Calculated properties

CoPt2Ni [P2/m], +1.2% biaxial strain in the (001) plane | SevenNet-l3i5 (machine-learned potential) | elastic strain energy: 4.744 meV/atom | mean in-plane stress σ∥ (positive = tensile): 4.506 GPa
PbBiO2F [P2_1/m], -0.75% uniaxial strain along [001] | r2SCAN | cell volume per atom: 18.2 A^3/atom
InGaBAlP4 [Pm] | GFN1-xTB (tight binding) | cell volume per atom: 20.4 A^3/atom
V3ZnC2 [P6_3/mmc] | PBEsol | elastic constant C33: 311.3 GPa | elastic constant C44: 131.7 GPa | Poisson's ratio from the Hill-averaged bulk and shear moduli: 0.223 | aggregate compressional wave velocity VP: 7.843 km s⁻¹ | polycrystalline transverse sound velocity: 4.683 km s⁻¹ | Debye temperature from elastic constants: 700.4 K
Zr2N2Te [P63/mmc], +2% biaxial strain in the (0001) plane | PBEsol | lowest optical-branch frequency at the BZ center (negative for an imaginary mode): 70.16 1/cm
CV2 [P-3m1], +5.4% shear strain between [0001] and [1-100] | PBEsol+DMFT | largest screened d-shell local moment in the paramagnetic phase: 0.073 Bohr magnetons | largest instantaneous d-electron local moment: 1.771 Bohr magnetons | ratio of the quasiparticle effective mass to the band mass: 1.199
Al4SeS3Cl4 [P3m1] | HSE06+D3 | calculated Eg: 4.89 eV
ReAlPb [P4/nmm] | PBEsol | lowest optical-branch frequency at the BZ center (negative for an imaginary mode): 46.26 1/cm
CsAlSe2 [C2/c] | r2SCAN | cell volume per atom: 34.8 A^3/atom
RbSbO2 [C2/c] | DD-RSH-CAM | calculated min. direct gap: 4.465 eV
Ba2CdO3 [P-3m1] | r2SCAN | hole eff. mass (directional harmonic avg.): 0.973 m_0
WHfTiO6 [P1] | r2SCANh | cell volume per atom: 20.0 A^3/atom